{"formula": "zinc-blende HfN", "xc": "DFT (PBE)", "density [g/cm³]": 10.79, "mean distance to the nearest neighbour [Å]": 2.127, "lattice constant a [Å]": 4.911, "shortest distance from Hf to another atom [Å]": 2.127, "observed": "HfN (cubic, Fm-3m): density 13.9 g/cm³"}
{"formula": "hexagonal NbWMoC3", "sg": "P-6m2, #187", "case": "P-6m2 atomic arrangement with 14% mixed pairs", "xc": "DFT (PBE)", "density [g/cm³]": 10.45, "mean distance to the nearest neighbour [Å]": 2.207, "lattice constant a [Å]": 2.960, "lattice constant c [Å]": 17.13}